First-principles data

DFT (r2SCAN) predicts that substitutional Be on the Al site at the (111) intrinsic stacking fault in aluminum arsenide (AlAs) (F4̄3m) (in the q = -1 charge state) has a Bader charge of Be (on the site nearest the fault plane) of 1.58 e, a distance from Be to its nearest atom (on the site nearest the fault plane) of 2.31 Å, a Bader charge of Be (far from the fault) of 1.58 e and a distance from Be to its nearest atom (far from the fault) of 2.308 Å. DFT (r2SCAN) gives a pair made of an O vacancy defect and the H interstitial in wurtzite beryllium oxide (charge -1, atom: Be with 1 H at 1.36 Å and 3 O at 1.70 to 1.81 Å, 1.4 Å from the defect) a Bader charge of Be (ground state) of 1.67 e and a change in the Bader charge of Be (from the perfect crystal) of -0.05 e. DFT (r2SCAN) gives interstitial Be in a-SiCN:H with 39 at.% H (q = 0 e, averaged over the simulation cells) (remark: the glass is a bond-switching model) a Bader charge of Be (at the start of migration) of 1.70 e, a net spin moment (at the start of migration) of 0 μB, a distance from Be to its nearest atom (at the start of migration) of 1.42 Å and a strain energy of the glass (at the start of migration) of 5.06 eV. DFT (r2SCAN) gives beryllium interstitial in amorphous Al₂O₃ (charge state +2, averaged over the lowest-energy site in each cell) (remark: a learned potential made the glass) a Bader charge of Be of 1.76 e and a net spin moment of 0 μB. r2SCAN (VASP) gives beryllium on a gallium site at an antiphase domain boundary lying on (110) in gallium phosphide (GaP) (F4̄3m) (with an in-plane translation away from the ideal structure, q = -1) a Bader charge of Be (on the site nearest the fault plane) of 1.5 e, a shortest Be-P distance (on the site nearest the fault plane) of 2.175 Å, a displacement of Be off its site (on the site nearest the fault plane) of 0.14 Å, a Bader charge of Be (far from the fault) of 1.6 e, a shortest Be-P distance (far from the fault) of 2.205 Å and a displacement of Be off its site (far from the fault) of 0.00 Å. DFT (r2SCAN) predicts that beryllium on an indium site at an antiphase domain boundary lying on (110) in indium arsenide (InAs) (F4̄3m) (with an in-plane translation away from the ideal structure, q = -1) has a Bader charge of Be (on the site nearest the fault plane) of 1.50 e, a distance from Be to its nearest atom (on the site nearest the fault plane) of 2.294 Å, a Bader charge of Be (far from the fault) of 1.57 e and a distance from Be to its nearest atom (far from the fault) of 2.333 Å. r2SCAN (VASP) predicts that substitutional Be on the Ru site at the (111) intrinsic stacking fault in ruthenium (Ru) (Fm3̄m) has a Bader charge of Be (on the site nearest the fault plane) of 1.4 e, a shortest Be-Ru distance (on the site nearest the fault plane) of 2.634 Å, a displacement of Be off its site (on the site nearest the fault plane) of 0.04 Å, a Bader charge of Be (far from the fault) of 1.3 e, a shortest Be-Ru distance (far from the fault) of 2.670 Å and a displacement of Be off its site (far from the fault) of 0.00 Å.